First-principles data

LMBJ gives CaSnO3 (R-3) (+1.5% shear strain between [0001] and [1-100]) (remark: doubtful) a hole conductivity effective mass (directional harmonic mean) of 2.640 m0. DFT-r2SCAN predicts that Fe2Co3PdNi2 (Cmmm) has a calculated band-gap energy of 0.00 eV.